compound & case & theory & length of the Sn–O bond to the leaving group [Å] & unsigned wavenumber of the imaginary mode [cm-1] \\
\hline
third transition state in the aqueous cleavage of the Sn-O bond of SnF3-OSi(OH)3 (a cluster model of a silicate of Sn) by H3PO4 & 3 further explicit waters, etchant at 1 mol/L, a path on which the metal first binds the new group; at this point: Sn-O breaks & B3LYP-D4/C-PCM & 2.698 & 48 \\